DFT results

Formula & Theory & d(Ti–C) at the transition state for the bond being cleaved [angstrom] & Absolute value of the transition-state imaginary frequency, frozen slab [1/cm] & q_ads(TS), net Bader charge [e] & Zero-point energy correction to the forward activation energy [eV] \\
\hline
dissociation of adsorbed Ti(CH3) into adsorbed Ti and adsorbed CH3 on the Al-terminated Al3Ti(110) surface & rev-vdW-DF2 & 3.73 & 75 & -0.33 & -0.02 \\